- hydroxylated (001) face of anatase-phase TiO2 bearing 4.7 terminal OH groups per square nanometer, C atom (in C6H16N2Ti; bonded to 3 H and N; 2.3 Å above the adsorbate-free surface's top heavy atom) of the adsorbed product of the step O-H* + O-Ti(NEtMe)3* → (O)2Ti(NEtMe)2* + HNEtMe (earlier: Ti(NEtMe)4 binds at O-H and loses NEtMe as HNEtMe), adsorption density 0.78 nm⁻²: r2SCAN+rVV10 (remark: the real surface's full reconstruction is left out; the product may have lower forms) smallest bond length d(C–H) 1.09 Å, longest C–H bond 1.10 Å, d_C-N 1.45 Å
- pristine W(110), C atom (in CH2; bonded to 2 H, and to 3 W of the surface) of the adsorbed product of the step Me* → CH2* + H* (earlier: Me is adsorbed alone), adsorption density 0.88 nm⁻²: r2SCAN+rVV10 (remark: the product may have lower forms) smallest bond length d(C–H) 1.10 Å, longest C–H bond 1.16 Å, shortest C–W bond length to the surface 2.17 Å, longest C–W bond length to the surface 2.35 Å, height above the topmost non-hydrogen atom of the adsorbate-free surface 1.5 Å
- α-cristobalite SiO2(101) with 2.4 OSiMe3 and 2.4 OH per nm², C atom (in a molecule with no bond to the surface; bonded to 3 H and N; C-N 1.46 Å) of intact adsorbed Sn(NMe2)4, coverage 0.61 per nm²: r2SCAN+rVV10 (remark: one of several forms of this termination; at best metastable, as a reacted form is lower) smallest bond length d(C–H) 1.09 Å, longest C–H bond 1.10 Å, height above the topmost non-hydrogen atom of the adsorbate-free surface -1.0 Å
- OH-terminated amorphous Al2O3 (7.2 OH nm⁻²), C atom (in C12H31MoN4; bonded to 3 H and N; C-N 1.47 Å) of reacted Mo(NtBu)2(NMe2)2 (turned into C12H31MoN4 (with H from the slab, on O)), adsorption density 0.45 nm⁻²: r2SCAN+rVV10 (remark: one small patch, and a learned potential made the glass; the surface is metastable, as it has a lower form; other products may be lower) smallest bond length d(C–H) 1.09 Å, longest C–H bond 1.10 Å, height above the topmost non-hydrogen atom of the adsorbate-free surface 0.9 Å